* a 4-layer stack of WSe2 in AbA BcB AbA BcB stacking, sites lettered from the bottom, anions in capitals: r²SCAN+rVV10 lattice parameter fixed to that of the isolated monolayer 3.303 Å, electrostatic potential step Δφ across the slab (vacuum above minus below) -47.1 mV, 2D polarization Pz (+z upward, normal to the layers) -0.417 pC/m
* 5-layer stack of WS2 in AbA CaC AbA BaB AcA stacking, sites labeled bottom to top, uppercase for anions and lowercase for cations: optB86b-vdW (remark: not checked against measurements) lattice parameter fixed to that of the isolated monolayer 3.168 Å, interlayer binding energy per interface 25.17 meV/Å², electrostatic potential step Δφ across the slab (vacuum above minus below) -57.7 mV, 2D polarization Pz (+z upward, normal to the layers) -0.511 pC/m
* 4L-MoS₂ (AbA/BcB/CaC/BcB), sites labeled bottom to top, uppercase for anions and lowercase for cations: rev-vdW-DF2 (remark: not checked against measurements) lattice parameter fixed to that of the isolated monolayer 3.163 Å, interlayer binding energy per interface 22.66 meV/Å², electrostatic potential step Δφ across the slab (vacuum above minus below) -63.1 mV, 2D polarization Pz (+z upward, normal to the layers) -0.559 pC/m